DFT results

r2SCAN predicts that Sc4Pt3Au (space group R-3m) has a bulk modulus of 141 GPa. r2SCAN predicts that GaPd6La2 (space group P-3m1, trigonal) has a bulk modulus of 117 GPa. r2SCAN+U predicts that Ca2LaMoO6 (space group P-1) has a bulk modulus of 122 GPa. r2SCAN predicts that barium magnesium diphosphate (space group P2_1/c, monoclinic) has a bulk modulus of 64 GPa. r2SCAN predicts that Sc2S3 (space group P-1) has a bulk modulus of 64 GPa. r2SCAN gives Zn6Ni7Ge2 (space group Fd-3m, cubic) a bulk modulus of 159 GPa. r2SCAN gives AuPd8Se2 (space group Cm, monoclinic) a bulk modulus of 147 GPa. r2SCAN+rVV10 gives Li2SrSiTe4 (space group I-42m) a bulk modulus of 30 GPa. r2SCAN+rVV10 gives aluminium monotelluride (space group P-3m1, trigonal) a bulk modulus of 24 GPa. r2SCAN+U gives W3O8 (space group P2/c, monoclinic) a bulk modulus of 131 GPa. r2SCAN gives Hf8C4N (space group R-3m) a bulk modulus of 168 GPa. r2SCAN predicts that Au2ZrAl (space group Fm-3m) has a bulk modulus of 151 GPa. r2SCAN predicts that CoMnV2 (space group P4/mmm, tetragonal) has a bulk modulus of 187 GPa. r2SCAN gives NiAs-type titanium(II) sulfide a bulk modulus of 146 GPa. r2SCAN predicts that iron disilicide (space group C2/m, monoclinic) has a bulk modulus of 176 GPa. When FeSi2 (Cmce) is measured, the bulk modulus is 243.5 GPa. r2SCAN gives Au2Y6Se3S (space group C2/m, monoclinic) a bulk modulus of 76 GPa. r2SCAN predicts that GaZn2Sr4Si5 (space group P-6m2, hexagonal) has a bulk modulus of 55 GPa. r2SCAN predicts that Ag2SrO4 (space group I4_1/a, tetragonal) has a bulk modulus of 104 GPa. r2SCAN gives Al3RhTa2 (space group P6_3/mmc, hexagonal) a bulk modulus of 191 GPa. r2SCAN+rVV10 gives Sn2InTe3 (space group Immm, orthorhombic) a bulk modulus of 46 GPa. r2SCAN predicts that CoSc3P2 (space group Pnma, orthorhombic) has a bulk modulus of 116 GPa. r2SCAN+rVV10 gives C5H6O6U (space group P21/c) a bulk modulus of 21 GPa. r2SCAN gives YScO2S (space group P4mm) a bulk modulus of 107 GPa. r2SCAN predicts that SrBi(BO3)2 (space group C2/c) has a bulk modulus of 90 GPa.